[DD-PBE0 on HSE06 geometries] wurtzite gallium nitride, N_{i}-Mn_{Ga} complex, charge +1, spin 2, about Cs symmetry, nucleus: Ga with 4 N at 1.89 to 1.91 Å, 3.54 Å from the atom with the most spin (remark: a state with opposed spins is lower; not HSE06's ground state; the isotropic part lacks core polarization): A_iso(⁶⁹Ga) = -12.5 MHz, ⁶⁹Ga anisotropic hyperfine parameter b (A∥ = a + 2b) = -1.08 MHz
[PBEsol on HSE06 geometries] monoclinic gallium oxide, point defect Mo_{Ga}, charge +1, spin 1, on the Ga site with 6 O at a mean 2.00 Å, about C1 symmetry, nucleus: Ga with 4 O at 1.83 to 1.85 Å, 3.38 Å from the atom with the most spin (remark: the isotropic part lacks core polarization): A_iso(⁶⁹Ga) = 43.6 MHz, ⁶⁹Ga anisotropic hyperfine parameter b (A∥ = a + 2b) = 1.67 MHz
[HSE06 hybrid DFT] zincblende gallium phosphide (F-43m), Va_{Ga}-S_{P} complex, charge 0, spin 1, about C3v symmetry, nucleus: Ga with 4 P at 2.36 to 2.38 Å, 2.36 Å from the atom with the most spin, mean of 6 alike (remark: rough, as it's sensitive to the k-mesh; the isotropic part lacks core polarization): A_iso(⁶⁹Ga) = -10.8 MHz, ⁶⁹Ga anisotropic hyperfine parameter b (A∥ = a + 2b) = 3.18 MHz